Calculated properties

We ran MACE-MPA-0 (machine-learned potential) on the (001) MgY6Ru5 surface (Immm, orthorhombic) (7.2 Å slab) and found that its E_surf is 1.30 J m-2.

When the (010) PdNiGe2 surface (P2_1/m, monoclinic) (3.5 Å slab) is calculated with HISS, the electron work function is 5.23 eV.

We ran DFT (LDA) on a two-dimensional crystal of PdTeO3 (P2_1/m, monoclinic) (number of layers: 2) and found that its valence band maximum below the vacuum level is 4.71 eV.

When BeCdSe2 (Pna21) is calculated with DFT-r2SCAN, the mean atomic volume is 22.2 Å³ per atom.

We ran DFT-HSE06 on the (110) Mg2NiAg surface (P4/mmm, tetragonal) (10.8 Å slab) and found that its electron work function is 3.92 eV.

We ran PET-OMAD-S (machine-learned potential) on the (110) MgTi2Mo surface (P4/mmm, tetragonal) (9.1 Å slab) and found that its E_surf is 1.69 J m-2.

We ran DFT-r2SCAN on the point defect Ti_Cd in stannite-type Cu2CdGeTe4 (1 in every 5 substituted) and found that its lattice parameter a is 6.168 Å, its cell length c is 12.06 Å and its relative change in volume per atom is 0.065 %.

We ran DFT-r2SCAN on the (100) surface of ScCo4Sn2Ge4 (I-42m) (9.7 Å film) and found that its electronic density of states near the Fermi level (within about 0.2 eV) is 0.550 states/eV per atom.

When the (110) ordered TiIn0.8Ga0.2 surface (P4/mmm, tetragonal) (6.2 Å slab) is calculated with DFT-HSE06, the electron work function is 4.26 eV.

We ran PET-MAD-S 1.6+D3(BJ) (machine-learned potential) on the (110) Ba2AuP surface (Fm-3m, cubic) (16.5 Å slab) and found that its E_surf is 0.71 J m-2.

When Co6Mg3Al2Si (Immm, orthorhombic) is calculated with DFT-r2SCAN, the mean atomic volume is 11.8 Å³ per atom.

We ran AM05 on MnRu2RhGa2 (C2/m, monoclinic) (remark: not the ground state) and found that its electronic density of states near the Fermi level (within about 0.4 eV) is 0.619 states/eV per atom, its spin polarization around the Fermi energy is 34.33 % and its maximum site-projected spin moment is 2.961 μ_B.

When PdAuAgIn2 (P3m1, trigonal) is calculated with r2SCAN-L, the electronic density of states near the Fermi level (within about 0.4 eV) is 0.390 states/eV per atom.

When the point defect S_Br in Cs2PoCl2Br4 (I4/mmm, tetragonal) (1 in every 16 substituted) is calculated with DFT-PBEsol, the net spin magnetic moment per cell is 1 μ_B and the maximum site-projected spin moment is 0.603 μ_B.

We ran DFT-r2SCAN on SrCaTe4 (P4/nbm) and found that its mean atomic volume is 33.4 Å³ per atom.

We ran DFT-r2SCAN on ordered BaZn0.5Hg1.5AlGe (C2, monoclinic) and found that its average distance from Zn to its 4 nearest neighbors is 2.647 Å and its average distance from Hg to its 4 nearest neighbors is 2.796 Å.

We ran DFT-HSE06 on CaCoO (P4_2/mmc, tetragonal) and found that its magnetic moment is 0.34 μB/atom.

We ran rVV10 on the point defect F_O in BaP2O4H4 (Ccce, orthorhombic) (1 in every 16 substituted) and found that its calculated width of the largest electronic gap close to E_F is 2.335 eV and its calculated energy gap between occupied and unoccupied states is 1.207 eV.

When the (0001) Pd2Sn3 surface (P6_3/mmc, hexagonal) (19.5 Å slab) is calculated with WC, the electronic density of states near the Fermi level (within about 0.2 eV) is 0.453 states/eV per atom.

When a slab model of the (010) surface of Sc3RhGaAl2Sn2 (~12 Å thick ({10-10} of the parent hexagonal lattice), outermost Sc replaced by Hf) is calculated with DFT (LDA), the electron work function is 3.79 eV.

When the point defect Zn_Sn (site 1 of 2) in Au4Ag5InSn2 (P3m1, trigonal) (1 in every 8 substituted) is calculated with DFT-r2SCAN, the lattice parameter a is 3.059 Å, the cell length c is 28.20 Å, the ⟨d_NN⟩ (dopant site, 12-fold coordination) is 2.969 Å and the relative change in volume per atom is -1.372 %.

We ran r2SCAN+rVV10 on the (101) surface of Nb2Co (I4/mcm) (5.7 Å film) and found that its E_surf is 3.01 J m-2.

When Hf2Ti2Al3 (Cmmm, orthorhombic) is calculated with optB88-vdW, the calculated VBM–CBM gap is 0.00 eV.

We ran DFT-r2SCAN on the point defect Bi_Sn in A15 Nb3Sn (Pm-3n, cubic) (1 in every 8 substituted) and found that its lattice parameter a is 5.309 Å, its ⟨d_NN⟩ (dopant site, 12-fold coordination) is 2.998 Å and its relative change in volume per atom is 0.401 %.

We ran MS0 on the point defect Br_S in Ti2InS (R-3m, rhombohedral) (25% Br substitution) and found that its electronic density of states near the Fermi level (within about 0.4 eV) is 0.821 states/eV per atom.

When the point defect Sn_Ga in LaIr2Ga2 (I4/mmm, tetragonal) (1 in every 10 substituted) is calculated with DFT-r2SCAN, the electronic density of states near the Fermi level (within about 0.4 eV) is 0.429 states/eV per atom.

When the point defect In_Ir in Ti3IrO (I4/mcm, tetragonal) (1 in every 8 substituted) is calculated with SOGGA, the electronic density of states near the Fermi level (within about 0.4 eV) is 0.866 states/eV per atom.

We ran HISS on the point defect As_Si (9-fold site) in Y3Pt2Si3 (Cmcm, orthorhombic) (1 in every 18 substituted) and found that its electronic density of states near the Fermi level (within about 0.4 eV) is 0.213 states/eV per atom.

We ran DFT-PBEsol on ordered CuI0.5Cl0.5 (P-4m2, tetragonal) and found that its mean atomic volume is 22.1 Å³ per atom.

When a neutral Se interstitial in Sb4SSeTe4 (R3m) (40-atom cell) is calculated with TASK, the calculated energy gap between occupied and unoccupied states is 0.000 eV.

We ran DFT-PBEsol on the (11-20) KScSe2 surface (R3m, rhombohedral) (5.9 Å slab) and found that its calculated VBM–CBM gap is 1.29 eV.

When Li2HfCl6 (R-3, rhombohedral) is calculated with r2SCAN+D3(BJ)-ATM, the calculated VBM–CBM gap is 4.56 eV.